Calculated properties

Within GGA-PBEsol, the Ni-doped Σ7 (321)[-111] symmetric tilt grain boundary of fcc Rh (Rh-site substitution, solute areal density 3.7 nm⁻²) (remark: the functionals differ on the solute's moment) is found to have a magnetic moment of the Ni solute of 0.00 μB.